Computed values

- tetragonal C₂MoTa [P4/mmm]: r2SCAN magnetic moment 0.00 μB/atom
- rock-salt NbN(100)/TiH₂(101): r2SCAN+rVV10 work of separation 1.99 J/m², shortest distance across 1.94 Å, contact potential -0.923 eV
- cubic Al₂OSc₆ [Fm3̄m], (111) surface plane: r2SCAN work function 3.74 eV
- trigonal Al₂C₉OSi₈ [P3m1]: r2SCAN+rVV10 formation energy -0.51 eV/atom
- SrCl₂(110)/CaO(100): r2SCAN+rVV10 work of separation 0.598 J/m², shortest distance across 2.58 Å, interface dipole 0.628 eV
- tetragonal ordered BeTe₀.₅Se₀.₅ [I4̄2d]: r2SCAN density 4.70 g/cm³, energy above competing phases 28 meV/atom, cohesive energy 3.77 eV/atom
- SnF₄(001)/SnF₃(100): r2SCAN+rVV10 work of separation 0.430 J/m², shortest distance across 2.05 Å, interface dipole 0.679 eV
- SrBeSiO4 [P4122]: r2SCAN density 3.89 g/cm³, energy above competing phases 147 meV/atom, cohesive energy 6.13 eV/atom
- orthorhombic MnO₃Zn₂ [Pmc2₁]: r2SCAN formation energy -1.71 eV/atom
- film of HfSiS(001) on Na₂S(110): r2SCAN+rVV10 with HSE06 band edges (remark: this method failed a lab check: a barrier's change between two metals on one substrate) electron barrier 2.30 eV, hole barrier 1.28 eV
- Na₃Sb(101̄1)/GeAsSe(001): r2SCAN+rVV10 work of separation 0.450 J/m², shortest distance across 2.82 Å, interface dipole -1.65 eV
- Ia-3 Sc2O3(100) on Pnna GeAsSe(001): r2SCAN+rVV10 with HSE06 band edges valence offset (film less substrate) -1.20 eV, conduction offset (film less substrate) 2.21 eV
- P-6m2 NbN(10-10) on Fm-3m NaH(100): r2SCAN+rVV10 (remark: this method failed a lab check: work of separation) work of separation 0.536 J/m²
- hexagonal Ni₃SiTi₂ [P6₃/mmc], partner: Al(111): r2SCAN+rVV10 work of adhesion to Al(111) by r2SCAN+rVV10 4.52 J/m², wetting ratio with Al(111) by r2SCAN+rVV10 2.06
- MgF₂(101)/InGaZnO₄(112̄0): r2SCAN+rVV10 work of separation 0.580 J/m², shortest distance across 2.04 Å, interface dipole 0.217 eV
- P42/mnm V8N(110) on Im-3 CoSb3(110): r2SCAN+rVV10 shortest distance across 2.27 Å